First-principles data

crystal	space group	functional	ρ [g cm⁻³]	atomization energy per atom [eV/atom]
FeSeS	P213	r²SCAN	6.35	3.75